Calculated properties

Task: estimate the r2SCAN+U result for tetragonal NpSc2O6 (space group P42/mnm).
Answer: Np-projected spin moment magnitude from a calculation with spin-orbit coupling 0.98 μB

Q: What does r2SCAN give for tetragonal AlZn3Y (space group I4mm)?
A: The dNN(Zn–Al) is 2.42 Å, the closest Zn–Zn contact distance is 2.49 Å and the dNN(Y–Zn) is 3.17 Å.

Task: estimate the r2SCAN result for ScPtZnIn (space group F-43m).
Answer: ε″ (interband, 0.5 eV) 2.0, ε″ (interband, 0.75 eV) 4.9, ε″ (interband, 1 eV) 25, ε″ (interband, 1.25 eV) 59, ε″ (interband, 1.5 eV) 42 and ε″ (interband, 2 eV) 14

Task: estimate the r2SCAN+U result for trigonal CoBiRbF6 (space group P3).
Answer: μ_Co 2.63 μB

Task: estimate the r2SCAN+rVV10 shifted to the HSE06 gap result for monoclinic C8H10N6O2 (space group P21/c).
Answer: refractive index at 589 nm for light polarized at 32° to a 1.53, real part of the refractive index for E ∥ b at 589 nm 1.71 and refractive index at 589 nm at 28° to the c axis 2.22

Task: estimate the r2SCAN result for rhombohedral Zn3BaCs2F12 (space group R-3m).
Answer: magnetisation μ0M 0.079 T and P(EF) -100 %

Q: What does r2SCAN shifted to the HSE06 gap give for orthorhombic indium(I) tetrafluoroborate (space group Pmn21)?
A: The lowest photon energy with direct absorption coefficient α_dir ≥ 1 μm⁻¹ is 5.40 eV, the theoretical absorption onset relative to the band gap is 0.04 eV, the lowest photon energy with direct absorption coefficient α_dir ≥ 10 μm⁻¹ is 5.51 eV, the α_dir(589 nm) is 0.00 per μm and the theoretical maximum power conversion efficiency of a 0.5 μm thick solar cell from direct absorption is 0.0 %.

Task: estimate the HSE06 result for monoclinic Y3LaO6 (space group C2).
Answer: theoretical band gap 5.19 eV